Zr3Mo3N4 in R32, rhombohedral was studied in OFR2, where its near-Fermi-level density of states (DOS, window half-width ≈ 0.4 eV) equals 0.503 states/eV per atom.
Ge substituting for C (next to 2 Hf and 4 Ti) in Ti3Hf2C2N3 in C2 (1 in 10) was studied in PBEsol, where its ΔE_sub equals 3.8 eV.
Within PBEsol, a (311) film of YbAl3 (about 8 Å thick, with Ga for the outermost Al) (remark: doubtful) is found to have a near-Fermi-level density of states (DOS, window half-width ≈ 0.2 eV) of 0.808 states/eV per atom.
A Cu substitutional on Si (next to 2 Ge and 8 W) in ordered W5Ge0.5Si2.5 in C2, monoclinic (1-in-10 replacement) was studied in r²SCAN, where its near-Fermi-level density of states (DOS, window half-width ≈ 0.4 eV) equals 0.487 states/eV per atom.
Within PET-OMat-S (machine-learned potential), the neutral Ni vacancy (site 3 of 4) in Ni9InSn2 in P4/mmm, tetragonal (48-atom cell, μ_i = μ_i(pure element)) is found to have an energy of formation of 1.0 eV.
Within r²SCAN, Mg2Pb3S3Se2 in R3m, rhombohedral is found to have a cell volume per atom of 24 Å³/atom.
Neutral B in an interstitial position in Ta2CN in P-6m2, hexagonal (32-atom cell, μ_i = μ_i(pure element)) was studied in r²SCAN, where its energy of formation equals -1.8 eV.
La substituting for Sr in Sr2Cu3InSn4 in C222 (1 in 6) was studied in MS0, where its near-Fermi-level density of states (DOS, window half-width ≈ 0.4 eV) equals 0.302 states/eV per atom.
the (1 1 0) YAuAgIn surface in F-43m, cubic (film thickness 7.3 Å) was studied in PBEsol, where its near-Fermi-level density of states (DOS, window half-width ≈ 0.2 eV) equals 0.625 states/eV per atom.
Within SevenNet-0 (machine-learned potential), a Ga substitutional on As (8-fold site) in V3As2 in P4/m, tetragonal (1-in-16 replacement) is found to have a ΔE_sub of 0.5 eV.
Within PBEsol, Sc4ZrAg5 in P4/mmm is found to have a B_0 of 97 GPa.
Within r²SCAN, the (1 1 0) K2NaIrH6 surface in Fm-3m, cubic (film thickness 11.3 Å) is found to have a computed energy band gap of 2.5 eV.
The (010) surface of LuH2O2Cl in P21/m (5.2 Å film) was studied in r²SCAN, where its electron affinity χ equals 2.6 eV.
Within r²SCAN, the neutral Rb vacancy (7-fold site) in Rb2LiVO4 in Cmc2_1, orthorhombic (supercell size: 32 atoms) is found to have a total spin magnetic moment of the cell of 1 Bohr magnetons and a maximum local spin moment of 0.133 Bohr magnetons.
alpha-FeSi2 was studied in optB86b-vdW, where its near-Fermi-level density of states (DOS, window half-width ≈ 0.4 eV) equals 0.423 states/eV per atom.
Within r²SCAN, a neutral Zn-on-Al antisite defect (site 2 of 2) in ZnAl4GeN6 in Cm, monoclinic (supercell size: 36 atoms) is found to have an average outward breathing displacement of the defect's nearest neighbours of 0.104 Å and a maximum host-atom displacement Δr_max of 0.123 Å.
Th2CuAgAs2O2 in P-4m2, tetragonal was studied in MACE-MPA-0 (machine-learned potential), where its cell volume per atom equals 17 Å³/atom.
Within r²SCAN, Mo2Mn2CrFe in C2/m, monoclinic is found to have a near-Fermi-level density of states (DOS, window half-width ≈ 0.4 eV) of 1.197 states/eV per atom.
The neutral Ga vacancy (next to 2 As and 2 Sb) in InGa3As3Sb in Amm2, orthorhombic (32-atom cell, μ_i = μ_i(pure element)) was studied in GAM (remark: doubtful: it includes the strain energy of another functional's geometry), where its energy of formation equals 1.8 eV.
Within r2SCAN+D3(BJ), a freestanding sheet of ordered Hf0.4Zr0.6Se2 in C2/m, monoclinic (2 layers thick) is found to have a VBM depth below vacuum of 5.9 eV.
Within r²SCAN, ScAsTe in Pnma, orthorhombic is found to have a formation enthalpy of -1.1 eV atom⁻¹.
Neutral H in an interstitial position in 2H-VSe2 (in the vanadium-rich limit, using a cell of 24 atoms) was studied in r2SCAN+D3(BJ), where its energy of formation equals 0.1 eV.
Cd4SSeTe2 in I-42m was studied in EV93, where its computed max. energy gap near E_F equals 1.126 eV and its computed energy separation between the highest filled and lowest empty states equals 1.126 eV.
Within LDA, Cs substituting for Ba (site 1 of 2) in Ba2ZnO3 in C2/c (1 in 8) (remark: doubtful: it includes the strain energy of another functional's geometry) is found to have a ΔE_sub of 4.0 eV.
Within r2SCAN+rVV10, the (10-11) Ba2SrSb2 surface in P-3m1, trigonal (film thickness 12.3 Å) is found to have a VBM depth below vacuum of 2.8 eV.
Within N12, the (0 1 0) Co3PdNi6 surface in P2_1/m, monoclinic (film thickness 7.0 Å) is found to have a computed energy band gap of 0.0 eV.
Within r²SCAN, Gd2Pd6In in P-3m1, trigonal is found to have a magnetization M of 1.6 Bohr magnetons per atom.
A neutral O self-interstitial in PbZrO3 in Imma, orthorhombic (supercell size: 30 atoms) was studied in r2SCAN+rVV10, where its total spin magnetic moment of the cell equals 2 Bohr magnetons and its maximum local spin moment equals 1.059 Bohr magnetons.
Within HSE06, Ga4P2AsSb in Cm is found to have a computed energy band gap of 0.3 eV.
Within PBEsol, Li2FeCoO4 in Imm2, orthorhombic is found to have a mean bond length at the Fe site for 6-fold coordination of 1.920 Å.
The neutral Al vacancy (site 1 of 3) in In2Ga2Al3N7 in R3m, rhombohedral (42-atom cell, μ_i = μ_i(pure element)) was studied in PBEsol, where its energy of formation equals 8.8 eV.
Within rVV10, a neutral Mo-on-Te antisite defect (site 1 of 3) in MoSTe in P3m1, trigonal (36-atom cell, μ_i = μ_i(pure element)) (remark: doubtful) is found to have an energy of formation of 3.5 eV.